- monoclinic NbMoWSSe5 (#8): r2SCAN+D3(BJ) formation energy -0.8 eV atom⁻¹